Computed values

magnesium monoxide in Fm-3m, no. 225, P substituting for O / r2SCAN meta-GGA (remark: the spin is unsure) / local moment on the P atom (charge 0, in its PAW sphere): 0.35 μB
wurtzite AlN in P63mc, P on N's site / r2SCAN meta-GGA (remark: this charge state isn't settled) / local moment on the P atom (charge +3, in its PAW sphere): 0.27 μB / local moment on the P atom (charge +1, in its PAW sphere): 0.26 μB
ScAl7N8 in Cm, interstitial P, an ordered alloy / r2SCAN meta-GGA (remark: the spin is unsure; a lower state may be missing; this charge state isn't settled) / local moment on the P atom (charge 0, in its PAW sphere): 0.28 μB
corundum-type gallia, P substituting for O / r2SCAN meta-GGA / local moment on the P atom (charge +4, in its PAW sphere): 0.29 μB
ζ-niobia, interstitial P atom / r2SCAN meta-GGA (remark: the spin is unsure; a lower state may be missing; this charge state isn't settled) / local moment on the P atom (charge +4, in its PAW sphere): 0.02 μB